First-principles data

Crystal	Theory	Remark	Desorption rate constant at 200 °C, log10(k/s⁻¹)	Desorption rate constant at 300 °C, log10(k/s⁻¹)	Desorption rate constant at 400 °C, log10(k/s⁻¹)
SiI3CH2CHCH2 adsorbate on the Co/Si-terminated CoSi(100) facet	detailed balance with unit sticking on rev-vdW-DF2	this method missed its lab check on binding energies	-5.1	-0.8	2.2